Computed values

| Formula | Space group | System | Method | Remark | Result |
|---|---|---|---|---|---|
| Nb5Fe4Si4 | I4/m | - | DFT-LDA | - | electronic density of states near the Fermi level (within about 0.4 eV) 0.700 states/eV per atom |
| LiCu2TaSe4 | P-42m | - | LMBJ | doubtful | hole conductivity effective mass (directional harmonic mean) 0.855 m_e |
| Ba2MgAl7 | P-4m2 | V(Al) (q = 0) (site 1 of 5), 30-atom cell | HSEsol+SOC | - | electronic density of states near the Fermi level (within about 0.4 eV) 0.332 states/eV per atom |
| HfZrMoZn | P4mm | (110) surface, 4.8 Å film | HSE12+SOC | doubtful: it includes the strain energy of another functional's geometry | E_surf 2.00 J/m2 |
| (100) UAsS surface | I4/mmm | 5.7 Å film | HSE | - | magnetic moment 0.69 Bohr magnetons per atom |
| Ag2HgSe2 | P-1 | Zn(Ag), 1 in 14 | GGA-PBEsol | - | calculated HOMO-LUMO gap 0.000 eV |
| CaSn2 | - | (10-10) thin film, about 12 Å thick, with Ge for the outermost Sn | HSE | doubtful: this k-mesh is coarse for a metal | workfunction 4.39 eV |
| LiSrCuF6 | P312 | neutral F vacancy, 27-atom cell | HSE | - | calculated max. energy gap near EF 2.779 eV; calculated HOMO-LUMO gap 2.779 eV; total spin moment ms of the cell 5 μ_B; largest on-site spin moment 1.314 μ_B |
| (11-20) Cs3GaF6 surface | R-3 | 13.4 Å film | HISS+SOC | - | calculated minimum vertical band gap 7.923 eV |
| WTi2VC4 | R3m | - | r2SCAN+SOC | - | electronic density of states near the Fermi level (within about 0.2 eV) 0.410 states/eV per atom |
| CaMg2S3 | Immm | Cu(i) (q = 0), 30-atom cell, from the pure elements | HSE | doubtful: it includes the strain energy of another functional's geometry | defect formation enthalpy ΔHf 3.34 eV |
| Sc3Hf3MnSe2 | P-62m | - | MACE-MPA-0 (machine-learned potential) | doubtful: it relaxed to a cell whose proportions differ from the given one's by over 8% | arithmetic mean of the Voigt and Reuss shear moduli 40.01 GPa; E_Hill 104.5 GPa; C11 130.6 GPa; C12 66.66 GPa; C13 71.01 GPa; C33 128.6 GPa |
| VMo | P4/nmm | (100) surface, 12.2 Å film | MS-B86bl | - | calculated energy band gap 0.00 eV |
| MgBi4O8 | P-1 | V(Bi) (q = 0) (site 1 of 3), 26-atom cell, from the pure elements | PET-OMat-S (machine-learned potential) | - | defect formation enthalpy ΔHf 5.63 eV |
| (11-20) Si5C3 surface | P3m1 | 7.9 Å film | HSE03 | - | electronic density of states near the Fermi level (within about 0.2 eV) 0.205 states/eV per atom |
| (110) AgCuAu2Sn2 surface | Cmme | 5.3 Å film | HISS | - | electronic density of states near the Fermi level (within about 0.2 eV) 0.291 states/eV per atom |